DFT results

crystal; space group; method; remark; density of states within about 0.2 eV of the Fermi level [states/eV per atom]
Rh-Ru compound RhRu3; P63/mmc, no. 194; DFT-r2SCAN; doubtful; 0.919